Simulation summary

PET-OMAD-S (machine-learned potential) gives Rb₂CdHfSe₄ in P-6m2 a formation energy of -0.8 eV per atom. revPBE+D3 predicts that ordered Rb₀.₅K₀.₅Br₀.₅I₀.₅ in P4/mmm has a bulk modulus of 11 GPa. DFT (PBE) predicts that Ni₂Si (dinickel silicide) in Fm-3m (remark: without LO-TO splitting) has a highest zone-center phonon of 385 cm⁻¹. PBE+U predicts that Sr₃AgVO₆ in R-3c has a largest spin moment on one atom of 0.000 μB.